Computed values

| Crystal | Case | Functional | Remark | C_Q(⁶⁷Zn) [MHz] | Electric-field-gradient (EFG) asymmetry η |
|---|---|---|---|---|---|
| low-density a-InGaZnO4 (ρ = 5.24 g/cm³) | Zn atom (bonded to 4 O; 3.29 Å from the defect) at interstitial H (charge +1; as a hydroxyl; nearest metals Zn at 2.4 Å, In at 2.6 Å, Zn at 2.6 Å, Zn at 2.8 Å and In at 2.9 Å) | r2SCAN meta-GGA | such values missed their lab check; a learned potential made the glass | 20.7 | 0.22 |